compound; system; method; remark; result
α-cristobalite SiO₂(101) with a surface NH₂ density of 4.9 nm⁻²; "etch step (*O)SiF3 + HCl(g) → *OH + SiClF3(g) (HCl breaking the last Si-O back bond; once the site has reacted with 2 HF), in-plane cell area of 1.63 nm²"; transition-state theory on HSE06-D3(BJ)//r2SCAN+rVV10 with a ωB97M-V cluster correction; "r2SCAN+rVV10 missed its lab check on barriers; a higher saddle may lie on the way; the surface is metastable, as it has a lower form"; "base-10 logarithm of the reaction rate in s⁻¹ per unoccupied site, starting from the gaseous reactant at 1 Torr and 250 °C -8.3; base-10 logarithm of the reaction rate in s⁻¹ per unoccupied site, starting from the gaseous reactant at 1 Torr and 600 °C -4.1"
Ge(111) capped by a monolayer of F, one on each topmost Ge; "etch step Br2(g) → Br (on a further Ge) + Br (on the site's own Ge), with the surface's Ge-Ge and Ge-Ge (the named bond) parted (the first reaction of Br2 near the Ge-Ge back bond of (*Ge)2GeF2; once the site has reacted with 1 F2), cell area 1.25 nm²"; transition-state theory on HSE06-D3(BJ)//r2SCAN+rVV10; "r2SCAN+rVV10 missed its lab check on barriers; an adsorbed atom starts beneath the surface; another bond may react more easily"; "log10 of the rate per vacant site in s⁻¹ for barrier crossing from the gas phase, 1 Torr and 25 °C -14.0; log10 of the rate per vacant site in s⁻¹ for barrier crossing from the gas phase, 1 Torr and 250 °C -7.1; log10 of the rate per vacant site in s⁻¹ for barrier crossing from the gas phase, 1 Torr and 600 °C -3.2; log10 of the rate constant (s⁻¹) from the adsorbed state at 25 °C -7.7; log10 of the rate constant (s⁻¹) from the adsorbed state at 250 °C 0.9; log10 of the rate constant (s⁻¹) from the adsorbed state at 600 °C 5.5"